Compound, System, Method, Density of states N(E) averaged over approximately EF ± 0.2 eV [states/eV per atom], Spin polarization P close to the Fermi level [%], Largest local spin magnetic moment μ_spin [Bohr magnetons]
VSe2 (vanadium(IV) selenide), freestanding sheet, r2SCAN, 0.436, 82.08, 1.346